DFT results

1. CaZnGa2Al (No. 119), +3% (001) biaxial strain, out-of-plane dimension fixed: BLYP density of states within about 0.2 eV of the Fermi level 0.286 states/eV per atom, energy relative to the unstrained cell 11.67 meV/atom, mean in-plane stress, positive in tension 2.795 GPa
2. Rh2PdAl (No. 139): optB88-vdW density of states within about 0.2 eV of the Fermi level 1.235 states/eV per atom, mean Fermi velocity 2.350 10⁵ m/s
3. ScZn2Si (No. 123): DFT (r2SCAN) density of states within about 0.2 eV of the Fermi level 0.251 states/eV per atom, mean Fermi velocity 8.926 10⁵ m/s, Drude plasma energy (mean over directions) 5.967 eV, Drude plasma energy (in the basal plane) 6.338 eV, Drude plasma energy (along c) 5.146 eV, resistivity times mean free path, ρλ (mean over directions) 13.28 10⁻¹⁶ Ω m²
4. ordered In0.5Ga0.5Bi (No. 115), constrained to the InGaSb2 lattice: DFT (LDA) density of states within about 0.2 eV of the Fermi level 0.064 states/eV per atom
5. MgZrPdAl (F-43m), on the lattice of MgZrPdZn: DFT (r2SCAN) density of states within about 0.2 eV of the Fermi level 0.414 states/eV per atom, mean Fermi velocity 5.363 10⁵ m/s, Drude plasma energy (mean over directions) 4.666 eV, resistivity times mean free path, ρλ (mean over directions) 13.80 10⁻¹⁶ Ω m²
6. ScHfZnCd (No. 99), constrained to the ScHfZnIn lattice: WC density of states within about 0.2 eV of the Fermi level 0.819 states/eV per atom, mean Fermi velocity 3.130 10⁵ m/s
7. HfMoB4 (No. 71): rev-vdW-DF2 density of states within about 0.2 eV of the Fermi level 0.265 states/eV per atom
8. PbSTe (No. 186): rVV10 (remark: doubtful) density of states within about 0.2 eV of the Fermi level 0.929 states/eV per atom
9. AgIr7 (No. 123), -1.5% (110) biaxial strain, out-of-plane dimension fixed: rSCAN density of states within about 0.2 eV of the Fermi level 0.823 states/eV per atom
10. V3CN2 (Amm2): DFT (PBEsol) density of states within about 0.2 eV of the Fermi level 0.288 states/eV per atom, shear modulus (Hill average) 158.9 GPa, Young's modulus (Hill average) 404.6 GPa, Drude plasma energy (mean over directions) 3.343 eV, resistivity times mean free path, ρλ (mean over directions) 16.92 10⁻¹⁶ Ω m², Poisson's ratio (Hill average) 0.273
11. Co2Al3 (No. 164): DFT (r2SCAN) density of states within about 0.2 eV of the Fermi level 0.756 states/eV per atom
12. NiAu3 (No. 123): rev-vdW-DF2 density of states within about 0.2 eV of the Fermi level 0.562 states/eV per atom, mean Fermi velocity 5.262 10⁵ m/s
13. In2B3P5 (Imm2), on the lattice of Ga2B3P5: DFT (LDA) density of states within about 0.2 eV of the Fermi level 0.059 states/eV per atom
14. L11 PtAg: TASK density of states within about 0.2 eV of the Fermi level 0.357 states/eV per atom, mean Fermi velocity 9.559 10⁵ m/s
15. CsCl-type cobalt monosilicide: DFT (r2SCAN) density of states within about 0.2 eV of the Fermi level 0.498 states/eV per atom, mean Fermi velocity 2.776 10⁵ m/s, spin polarisation near the Fermi level -65.43 %, largest spin moment on one atom 0.964 μB
16. Hf2GaSb3 (No. 115): DFT (r2SCAN) density of states within about 0.2 eV of the Fermi level 0.343 states/eV per atom